DFT results

Within r2SCAN, the cobalt aluminum silicide Co$_{2}$Al$_{2}$Si (P$\bar{3}$m1) is found to have a formation energy of -0.45 eV/atom. Within r2SCAN, Mg3TiRh4 (R-3m) is found to have a formation energy of -0.69 eV/atom. Within r2SCAN, the Y-Ag-Au-Zn compound YAgAuZn (F$\bar{4}$3m) is found to have a formation energy of -0.43 eV/atom. the Zr-Ta-Rh compound Zr$_{2}$TaRh (P4/mmm) was studied in r2SCAN, where its formation energy equals -0.39 eV/atom. Within r2SCAN, SrAu2Zn (Pnma) is found to have a formation energy of -0.62 eV/atom. Within r2SCAN, SrCa2Ga3 (Cmmm) is found to have a formation energy of -0.43 eV/atom. Within r2SCAN+rVV10, the sodium bismuth gold chloride Na$_{2}$BiAuCl$_{6}$ (P1) is found to have a formation energy of -1.37 eV/atom. Within r2SCAN, the Mg-Au compound Mg$_{5}$Au$_{2}$ (Ibam) is found to have a formation energy of -0.45 eV/atom. the Pd-Pt-Cu compound PdPtCu$_{3}$ (C2/m) was studied in r2SCAN, where its formation energy equals -0.12 eV/atom. Within r2SCAN+rVV10, the nickel cobalt selenide Ni$_{3}$CoSe$_{8}$ (C2/m) is found to have a formation energy of -0.35 eV/atom. La8AuZn2 (C2/m) was studied in r2SCAN, where its formation energy equals -0.28 eV/atom. La4SiSbN (Cmcm) was studied in r2SCAN+rVV10, where its formation energy equals -1.11 eV/atom.